Within r²SCAN, LaAuH [P4/nmm] is found to have a heat of formation of -0.81 eV per atom.